Simulation summary

We ran DFT-r2SCAN on the recoil ejection of HfCl from the surface of rearranged form of bare monoclinic HfO2(001), then modified (O replaced by 2 Cl: 2.8 per nm²) (kick along the outward normal to the group HfCl as a whole with ligands that it shared with its neighbours, which has 5 Hf-O, 1 Hf-Cl and 1 Cl-Hf bonds to the surface and whose Hf lies 3.62 Å below the highest atom, 1.06 nm² cell at 0 K) (remark: not checked against measurements) and found that its energy cost of removing a neutral HfCl group with both fragment and surface held rigid is 20.99 eV.
When the recoil ejection of HF from the surface of hydroxylated α-cristobalite SiO2(101) (4.9 OH/nm², as single silanols) with 3.7 HF/nm² added (HF kicked as a whole along the outward surface normal, no covalent bonds to the surface, F 0.45 Å below the highest atom, 1.63 nm² cell, 0 K) is calculated with DFT-r2SCAN (remark: not checked against measurements), the energy cost of removing a neutral HF group with both fragment and surface held rigid is 1.33 eV.
When the recoil ejection of H from the surface of (111)-oriented Si slab with one Si-H bond per top atom, to which 1.7 HF per nm² is then added (T = 0 K, cell area A = 1.15 nm², outward recoil ⊥ surface, outermost H bound to 1 surface Si) is calculated with DFT-r2SCAN (remark: this method missed its lab check on differences between elements' cohesive energies), the energy to remove a neutral H atom to infinity without relaxation is 3.90 eV.